Computed values

C3H5As3O8 [Cmc21] was studied in rVV10 (remark: without LO-TO splitting), where its highest optical phonon frequency at Γ equals 3119 cm^-1.
Within r²SCAN, CdBe3S3Se [Pmm2] is found to have a VRH shear modulus G of 43.65 GPa, a Young's modulus E in the Hill approximation of 111.3 GPa, a Poisson's ratio νH in the Hill approximation of 0.275, a longitudinal sound speed in the polycrystalline material of 6.148 km/s and a shear sound speed (polycrystalline) of 3.423 km/s.
YSeF [P63/mmc] was studied in r2SCANh, where its computed min. direct gap equals 3.698 eV.
HfSn4Se10 [P-3m1] (biaxially strained by +1% in the (0001) plane) was studied in r2SCAN+rVV10, where its computed band gap equals 0.78 eV.